NiSi(010) (clean surface, Pnma indexing, b = shortest axis), surface Ni atom (bonded to 4 Si, and to Xe of the adsorbate; 0.1 Å above the adsorbate-free surface's top heavy atom) beside reacted XeF2 (split into Xe (on Ni) and 2 × F (on Si)), coverage 0.89 per nm²
functional: r2SCAN ΔSCF on r2SCAN+rVV10 geometries
remark: its lab check passed, but had no case like this; the thin slab distorts; the surface is metastable, as it has a lower form; its calibration, in a metal, may not carry over; other products may be lower
core-level Ni 2p3/2 binding energy (from the Fermi level, calibrated to one measured line): 852.86 eV

pristine NiAl (110) facet, surface Ni atom (bonded to 6 Al and 4 Ni, and to O of the adsorbate; 0.2 Å below the adsorbate-free surface's top heavy atom) beside reacted CO2 (split into O (on Al and Ni) and CO (on Ni)), coverage 1.08 per nm²
functional: RPBE ΔSCF on r2SCAN+rVV10 geometries
remark: its lab check passed, but had no case like this; other products may be lower
core-level Ni 2p3/2 binding energy (from the Fermi level, calibrated to one measured line): 852.48 eV
core-level Ni 2p3/2 binding-energy shift (relative to the substrate's own line): -0.39 eV